Simulation summary

Cs₃AuIBr (space group Imm2) by DFT-HSE06 => volume per atom 53.9 Å^3/atom
Ca₂PtH₄ (space group I4/mmm) by DFT-r2SCAN => volume per atom 12.2 Å^3/atom
MgLu₃O (space group Pm3̄m), +2% biaxial strain in the (111) plane by PET-OMAD-S (machine-learned potential) => volume per atom 20.6 Å^3/atom
CdInAsS (space group R3m) by DFT-PBEsol => volume per atom 26.5 Å^3/atom
TaSi (space group Pnma), +0.5% uniaxial strain along [001] by DFT-r2SCAN => volume per atom 15.2 Å^3/atom
CdAlSiN₃ (space group P2₁) by r2SCAN+rVV10 => volume per atom 11.3 Å^3/atom
Ti₂Pt₂GeSi (space group P4̄m2), +1.2% biaxial strain in the (001) plane by TPSS => volume per atom 17.3 Å^3/atom
Nb10SnPb (space group C2/m), -0.75% uniaxial strain along [100] by DFT-r2SCAN => volume per atom 18.6 Å^3/atom
NaMgLaAg (space group F4̄3m) by DFT-r2SCAN => volume per atom 26.9 Å^3/atom
InGaAl₄P₆ (space group P3m1), -3% biaxial strain in the (0001) plane by MS0 => volume per atom 20.4 Å^3/atom
Tl₃InP₂Bi₂ (space group C2) by PET-OMAD-S (machine-learned potential) => volume per atom 32.4 Å^3/atom
Ag₂CuAl (space group P4mm) by DFT-PBEsol => volume per atom 14.8 Å^3/atom
Ga₅PAs₃Sb (space group R3m) by DFT-r2SCAN => volume per atom 23.4 Å^3/atom
HgZnS₂ (space group I4̄2d) by r2SCAN50 => volume per atom 22.2 Å^3/atom
In3GaS2Se4 (space group P1) by SevenNet-0+D3(BJ) (machine-learned potential) => volume per atom 26.4 Å^3/atom
Lu₂AsPO₈ (space group I4̄m2) by PET-OMAD-S (machine-learned potential) => volume per atom 12.3 Å^3/atom
orthorhombic SrCuO₂, at 5 GPa by r2SCAN+SOC => volume per atom 13.6 Å^3/atom
SnPt2Se6 (space group P-3m1), +1.5% biaxial strain in the (0001) plane by HSE06+D3(BJ) => volume per atom 21.1 Å^3/atom
LaNi₃Cu₂ (space group P6/mmm), +2.4% biaxial strain in the (0001) plane by DFT-r2SCAN => volume per atom 14.9 Å^3/atom
Mg₃ZnS₄ (space group I4̄2m) by PET-MAD-S 1.6+D3(BJ) (machine-learned potential) => volume per atom 21.5 Å^3/atom
Sc2PS (space group P4/mmm) by DFT (LDA) => volume per atom 17.1 Å^3/atom
In3GaP2Sb2 (space group C2/m) by DFT-HSE06 => volume per atom 23.2 Å^3/atom
KLi2P (space group R3m) by DFT-PBEsol => volume per atom 23.1 Å^3/atom
Ca₂PbSe₃ (space group P3̄m1) by DFT-HSE06 => volume per atom 27.4 Å^3/atom
InAl₃N₄ (space group Amm2), +1.5% biaxial strain in the (001) plane by PET-OMAD-S (machine-learned potential) => volume per atom 11.8 Å^3/atom
eta-Ti3N2 (space group R-3m) by DFT-r2SCAN => volume per atom 11.1 Å^3/atom
Mg₇HgO₈ (space group R3̄m) by DFT-PBEsol => volume per atom 9.9 Å^3/atom
Ba2ZnWS6 (space group Fm-3m) by PET-MAD-S 1.6 (machine-learned potential) => volume per atom 22.7 Å^3/atom
CoSnCl₂F₄ (space group P1̄) by HSEsol => volume per atom 18.2 Å^3/atom
tantalum monoarsenide (TaAs) (space group I4₁md), +1% uniaxial strain along [001] by SevenNet-0+D3(BJ) (machine-learned potential) => volume per atom 17.1 Å^3/atom
V₃Zn₆Al₂Ga (space group C2/m) by SOGGA11 => volume per atom 14.9 Å^3/atom
Zr6NiGa2 (space group P-62m), at 4 GPa by DFT-HSE06 => volume per atom 19.3 Å^3/atom